* CdCu2GeTe2Se2 (Fmm2, #42): r²SCAN+rVV10 ε2^inter(0.5 eV) 3.1, ε2^inter(0.75 eV) 3.7, ε2^inter(1 eV) 5.2, ε2^inter(1.25 eV) 6.7, ε2^inter(1.5 eV) 9.5, ε2^inter(2 eV) 4.5
* UB4 (uranium tetraboride) (P4/mbm, #127): DFT (r2SCAN) ε2^inter(3 eV) 12, ε2^inter(5 eV) 8.3
* Pd5RhSc4 (C2/m, #12): DFT (r2SCAN) ε2^inter(3 eV) 11, ε2^inter(5 eV) 12
* Rh3Ni2Y (P6/mmm, #191): DFT (r2SCAN) ε2^inter(0.5 eV) 106, ε2^inter(0.75 eV) 68, ε2^inter(1 eV) 61, ε2^inter(1.25 eV) 41, ε2^inter(1.5 eV) 33, ε2^inter(2 eV) 25